| crystal | system | method | remark | E_removal (easiest site found, any ligands from the surface) [eV] |
|---|---|---|---|---|
| Si(110), with one H on each top Si atom, after replacing 7.2 H per nm² by Cl | removal of one surface atom as SiCl4(g), 1.25 nm² cell | r2SCAN+rVV10 | not checked against measurements; an upper bound | 4.19 |
| rearranged form of fluorinated rutile TiO2(110), with terminal F and bridging F, after replacing 5.2 O per nm² by 2 F each | removal of one surface atom as TiF4(g), 1.15 nm^2 surface supercell | HSE06//r2SCAN+rVV10 | not checked against measurements; a rebuilt layer, which a real surface needn't reach; an upper bound; sensitive to the slab's thickness | 0.25 |
| initially bare a-HfO2 with 10.0 HCl adsorbed per nm² | removal of one surface atom as HfCl4(g), 1.20 nm^2 surface supercell | rev-vdW-DF2//r2SCAN+rVV10 | not checked against measurements; a rebuilt layer, which a real surface needn't reach; an upper bound; one patch of a glass that a learned potential made | 1.28 |
| initially bare a-InGaZnO4 with 1.7 HCl adsorbed per nm² | removal of one surface atom as ZnCl2(g), 1.16 nm^2 surface supercell | RPBE//r2SCAN+rVV10 | not checked against measurements; a rebuilt layer, which a real surface needn't reach; an upper bound; one patch of a glass that a learned potential made | 1.90 |